First-principles data

When Sc3Pd4In2 (P-3m1) is calculated with DFT-r2SCAN, the resistivity–mean free path product along the worst axis is 26.4 ×10⁻¹⁶ Ω m². When Hf3 Y2 Zn2 (R3m) is calculated with DFT-r2SCAN, the plasma energy ħω_p is 1.90 eV, the rms band velocity at the Fermi level is 2.43 ×10⁵ m/s, the product of electrical resistivity ρ and carrier mean free path λ is 35.5 ×10⁻¹⁶ Ω m², the minimum plasma frequency is 1.50 eV, the highest plasma frequency ωp in any direction is 2.07 eV and the figure of merit ρλ along the optimal transport axis is 30.6 ×10⁻¹⁶ Ω m². When CsZn2HP2O8 (Cmce) is calculated with DFT-r2SCAN, the modulus of the zinc nuclear quadrupole coupling e²Qq/h is 4.51 MHz, the frequency of the uppermost Zn NQR line is 1.32 MHz, the Vzz(H) is 0.42 ×10²¹ V/m², the electric field gradient asymmetry η at the hydrogen nucleus is 0.61, the modulus of the hydrogen nuclear quadrupole coupling e²Qq/h is 0.029 MHz and the frequency of the uppermost H NQR line is 0.026 MHz. We ran DFT-r2SCAN on Ag1 Al4 Ga2 La1 (P4/mmm) and found that its mean atoms-in-molecules (AIM) charge on La is 1.42 e, its mean atoms-in-molecules (AIM) charge on Ag is -2.69 e, its mean atoms-in-molecules (AIM) charge on Ga is -1.70 e and its mean atoms-in-molecules (AIM) charge on Al is 1.17 e.